FeNi4Zn3 (P4/mmm), Pt substituting for Ni (next to 4 Ni and 8 Zn), 12.5% Pt
functional: DFT (PBEsol)
mean density of states in a window of roughly ±0.4 eV centred on E_F: 0.565 states/eV per atom
spin polarisation in the vicinity of the Fermi level: -27.49 %
net spin magnetization integrated over the cell: 6.71 Bohr magnetons
maximum site-projected spin moment: 2.635 Bohr magnetons

TaNb14Sb (P4/mmm), neutral Nb vacancy (site 5 of 5), 32-atom cell
functional: r2SCAN+SOC
mean density of states in a window of roughly ±0.4 eV centred on E_F: 1.079 states/eV per atom

Mg6LaIn2 (P4/mmm)
functional: HSE06 hybrid DFT
mean density of states in a window of roughly ±0.4 eV centred on E_F: 0.322 states/eV per atom

CaPd₄Zn₂ intermetallic (No. 139)
functional: DFT (PBEsol)
mean density of states in a window of roughly ±0.4 eV centred on E_F: 0.394 states/eV per atom

Ta₃MoZn₈ intermetallic (No. 156), neutral zinc vacancy (site 3 of 4), 36-atom cell
functional: HSE06 hybrid DFT
mean density of states in a window of roughly ±0.4 eV centred on E_F: 0.326 states/eV per atom

NbVC (niobium vanadium carbide) (No. 156)
functional: optB86b-vdW
mean density of states in a window of roughly ±0.4 eV centred on E_F: 0.634 states/eV per atom

Ag₂CuSnSe₄ (silver copper tin selenide) (No. 121), neutral copper on the silver site, 32-atom cell
functional: mBEEF
mean density of states in a window of roughly ±0.4 eV centred on E_F: 0.517 states/eV per atom

Ti₂PdNiSi₄ (titanium palladium nickel silicide) (No. 6), substitutional tungsten on the titanium site (7-fold site), 1 in 8
functional: HISS
mean density of states in a window of roughly ±0.4 eV centred on E_F: 0.294 states/eV per atom

La₂Rh₃Ge (lanthanum rhodium germanide) (No. 166), neutral germanium vacancy, 24-atom cell
functional: HSE06 hybrid DFT
mean density of states in a window of roughly ±0.4 eV centred on E_F: 0.351 states/eV per atom

FeSi₂ (iron silicide) (No. 123), substitutional platinum on the silicon site, 1 in 16
functional: r2SCAN+SOC
mean density of states in a window of roughly ±0.4 eV centred on E_F: 0.300 states/eV per atom

CaCoTeO₆ (No. 149), neutral interstitial lithium, 27-atom cell
functional: optB88-vdW
mean density of states in a window of roughly ±0.4 eV centred on E_F: 0.449 states/eV per atom
spin polarisation in the vicinity of the Fermi level: -58.08 %
net spin magnetization integrated over the cell: 2.09 Bohr magnetons
maximum site-projected spin moment: 0.535 Bohr magnetons

Ba2MgZn3Al4 (P-4m2), neutral Zn-on-Al antisite (site 1 of 3), 30-atom cell
functional: r2SCAN meta-GGA
mean density of states in a window of roughly ±0.4 eV centred on E_F: 0.499 states/eV per atom

Sc₅Rh₂Au intermetallic (No. 69), neutral interstitial gold, 32-atom cell
functional: r2SCAN-L
mean density of states in a window of roughly ±0.4 eV centred on E_F: 0.891 states/eV per atom

Ag₅Cu₃ intermetallic (No. 166)
functional: r2SCAN+SOC
mean density of states in a window of roughly ±0.4 eV centred on E_F: 0.273 states/eV per atom

Pt₂ZnSi₂ (platinum zinc silicide) (No. 12), substitutional germanium on the silicon site, 25% Ge
functional: r2SCAN meta-GGA
mean density of states in a window of roughly ±0.4 eV centred on E_F: 0.257 states/eV per atom

Ni3Sn-type Ni₃In, substitutional rhodium on the indium site, 1 in 6
functional: BLYP
mean density of states in a window of roughly ±0.4 eV centred on E_F: 1.248 states/eV per atom
maximum site-projected spin moment: 0.321 Bohr magnetons